{"formula": "Cu3Sn(001) deposited on SrZn2P2(10-11)", "xc": "r²SCAN+rVV10", "minimum atom–atom distance between film and substrate [Å]": 2.49, "interface dipole potential [eV]": 0.86}
{"formula": "InAlAs (In fraction 0.4375)/InP interface, strained to InP (001)", "xc": "HSE06 with spin–orbit coupling", "barrier height for electrons going from In0.4375Al0.5625As to InP [eV]": -0.310, "barrier height for holes going from In0.4375Al0.5625As to InP [eV]": 0.166, "calculated Eg(In0.4375Al0.5625As) [eV]": 1.528, "calculated Eg(InP) [eV]": 1.384}
{"formula": "Al0.5625Ga0.4375As0.625Sb0.375/AlAsSb (Sb fraction 0.8125) interface, strained to InP (001)", "xc": "HSE06 with spin–orbit coupling", "barrier height for electrons going from Al0.5625Ga0.4375As0.625Sb0.375 to AlAs0.1875Sb0.8125 [eV]": -0.059, "barrier height for holes going from Al0.5625Ga0.4375As0.625Sb0.375 to AlAs0.1875Sb0.8125 [eV]": -0.174, "calculated Eg(Al0.5625Ga0.4375As0.625Sb0.375) [eV]": 1.431, "calculated Eg(AlAs0.1875Sb0.8125) [eV]": 1.197}
{"formula": "Pnnm RuSb2(010) on I41/a CaZnF4(101)", "xc": "r²SCAN+rVV10", "work of interfacial separation [J/m2]": 0.47, "minimum atom–atom distance between film and substrate [Å]": 2.02, "interface dipole potential [eV]": -0.34}
{"formula": "Pna21 MgGeN2(100) on C2/m HgCdO2(100)", "xc": "r²SCAN+rVV10", "work of interfacial separation [J/m2]": 1.25, "minimum atom–atom distance between film and substrate [Å]": 1.86, "interface dipole potential [eV]": 0.34}
{"formula": "TaO2(100) deposited on CuGaO2(11-20)", "xc": "r²SCAN+rVV10", "remark": "this method failed a lab check: work of separation", "work of interfacial separation [J/m2]": 1.65}
{"formula": "Nb3Au2 on top of SiGe(100)", "xc": "r2SCAN", "interfacial energy σ [J/m2]": 0.34}
{"formula": "Sc on top of diamond(100)", "xc": "r2SCAN", "interfacial energy σ [J/m2]": 0.99}
{"formula": "film of CuPN2(110) on InVO4(001)", "xc": "r²SCAN+rVV10 with HSE06 band edges", "barrier height for holes going from CuPN2 to InVO4 [eV]": 2.17, "barrier height for electrons going from InVO4 to CuPN2 [eV]": 0.81}
{"formula": "Nb5B6(010) deposited on Hf3Ge2(100)", "xc": "r²SCAN+rVV10", "work of interfacial separation [J/m2]": 4.31, "minimum atom–atom distance between film and substrate [Å]": 2.55, "work function difference (Nb5B6 minus Hf3Ge2) [eV]": 0.65}
{"formula": "GeH/MoTeS vdW heterojunction", "xc": "HSE06 with r²SCAN's spin-orbit shift", "remark": "unreliable, as it has next to no gap", "calculated Eg(MoTeS) [eV]": 1.490, "calculated Eg(GeH) [eV]": 1.952}
{"formula": "TaPd2 on top of Ge(110)", "xc": "r²SCAN with HSE06 band edges", "remark": "this method failed its lab check", "electron Schottky barrier [eV]": 0.60, "hole Schottky barrier [eV]": 0.05}
{"formula": "Pt2Si on top of 6H-SiC(0001)", "xc": "r2SCAN", "interfacial energy σ [J/m2]": 1.47}
{"formula": "GaAs(110) deposited on K2O(111)", "xc": "r²SCAN+rVV10", "work of interfacial separation [J/m2]": 0.29, "minimum atom–atom distance between film and substrate [Å]": 3.34, "interface dipole potential [eV]": 1.90}
{"formula": "V3Pt on AlSb(110)", "xc": "r²SCAN with HSE06 band edges", "remark": "this method failed its lab check", "electron Schottky barrier [eV]": 0.88, "hole Schottky barrier [eV]": 0.69}
{"formula": "HfPb on top of a-Al2O3", "xc": "r²SCAN with HSE06 band edges", "remark": "a learned potential made the glass; doubtful", "hole Schottky barrier [eV]": 4.254}